Simulation summary

Formula; Space group; System; Method; Remark; Result
AlGaIn4N6; R3; O-on-N substitution (next to 4 In), 1 in 12; PBEsol; -; substitution energy -2.15 eV
SnCoRhTi; F-43m; -; HSE06; not the ground state; net magnetic moment 0.50 μB per atom
V2ZnMg3O8; R-3m; -; r²SCAN; -; volume 10.4 Å³ per atom
MgLaPd4In2; R-3m; (11-20) surface, 11.3 Å film; r²SCAN; -; density of states within about 0.2 eV of the Fermi level 0.489 states/eV per atom
InZnAuSc(1 1 0); F-43m; 4.7 Å film; optB88-vdW; -; work function 4.40 eV
ZnCd3STe3(11-20); R3m; 8.8 Å film; HSE06; -; "mean distance to the nearest neighbour 2.621 Å; distance between the film's outermost nuclei 7.503 Å; shortest distance between two atoms 2.477 Å"
MgSbSe2Br; C2/m; -; PBEsol; -; computed band gap 1.54 eV
Rh2ThB2C; I4/mmm; -; HSE06; -; density of states within about 0.4 eV of the Fermi level 0.145 states/eV per atom
GaFeMo; P-62m; neutral Fe vacancy defect (next to 2 Fe, 6 Ga and 3 Mo), 27-atom cell; PBEsol+DMFT; -; "largest lasting moment of a d shell in the paramagnet 0.426 μB; largest instantaneous moment of a d shell 1.847 μB"
Rh3Ta(0001); P63/mmc; 11.0 Å film; PBEsol+DMFT; -; computed band gap 0.00 eV
Al2FeBiO6; R3; neutral Al vacancy defect (site 2 of 2), 40-atom cell; DD-RSH-CAM; not the ground state; "computed widest gap near the Fermi level 2.485 eV; computed gap between filled and empty levels 0.472 eV; net spin moment of the cell 17 μB; largest spin moment on one atom 4.360 μB"
Sc4KCs3Te8; Imm2; -; PET-OMat-S (machine-learned potential); -; formation energy -1.24 eV per atom
ZrCaSiGeO7; P1; -; PBEsol; -; elastic Debye temperature 537.2 K
CdLiCsO2; C2/m; neutral interstitial H, 30-atom cell; r²SCAN; -; largest shift of a host atom 0.433 Å
In3Ir2(0001); P-3m1; 5.5 Å film; v2-sregTM; doubtful; work function 4.60 eV
BiLaO2Te; I4mm; -; BEEF-vdW; -; computed smallest direct gap 1.247 eV
SnSiGe2; P3m1; neutral Ge-on-Si antisite defect (next to 1 Ge and 3 Sn), 32-atom cell, from the pure elements; PBEsol+D3(BJ); doubtful; formation energy -0.15 eV
Pt2SnHfSe8; P2/m; Cr-on-Pt substitution (site 2 of 2), 1 in 4; rVV10; doubtful: the moment doesn't fit the electron count, so bands are partly filled on this k-mesh; "net spin moment of the cell 2.668 μB; largest spin moment on one atom 2.802 μB"
MgCd4Se5; Cm; (010) surface, 4.3 Å film; HSE12s; -; computed band gap 3.00 eV
K4LiCuAsSb; Cm; -; HSE06; -; volume 31.8 Å³ per atom
Sc2NiAs; -; (010) film, about 9 Å thick (on the ordered crystal's own axes), with Au for the outermost Ni; HSE06; -; work function 3.98 eV
Tl2ReCl2Br4; C2/m; -; r2SCAN+rVV10; not the ground state; formation energy -1.01 eV per atom
In6AsSb5; P4mm; Cd-on-In substitution (next to 2 In and 8 Sb), 1 in 12; r²SCAN; doubtful: the result may have an error that comes from the set-up or the analysis; mean distance from the doped site to its 10 nearest neighbours 3.326 Å
GaAl3SbPAs2; Amm2; -; PET-OMat-S (machine-learned potential); -; volume 24.4 Å³ per atom
SrAl6; P4/mmm; -; HSE06; doubtful: it includes the strain energy of another functional's geometry; formation energy -0.09 eV per atom
MoW3S6Te2; P3m1; neutral S vacancy defect (site 2 of 6), 36-atom cell, from the pure elements; r2SCAN+rVV10; -; formation energy 3.87 eV
NiPt3; -; (100)-oriented film, about 8 Å thick; HISS; -; net magnetic moment 0.53 μB per atom
Sb4S3Se3; Pmc21; -; LDA; -; mean electron effective mass 0.34 electron masses
PtNi3Cu2Al4; P3m1; -; r2SCAN+rVV10; -; formation energy -0.43 eV per atom
ZnYGeN3; Cc; Ga-on-Ge substitution, 1 in 6; r2SCAN+D3(BJ)-ATM; -; "net spin moment of the cell 1 μB; largest spin moment on one atom 0.376 μB"
Ga4InAs4Sb(0 1 0); Cm; 6.2 Å film; LDA; -; ionization potential 5.05 eV
HfPTe(1 0 0); Immm; 10.8 Å film; HSEsol; -; computed band gap 0.30 eV